InP, pair made of cadmium on the indium site and silicon on the indium site, charge 0, atom: P with 1 Si at 2.26 Å, 2 In at 2.60 Å and 1 Cd at 2.61 Å, 2.3 Å from the defect / r²SCAN / ground-state Bader charge of P -1.03 e / shift in the QTAIM atomic charge of P from its value in the defect-free crystal -0.21 e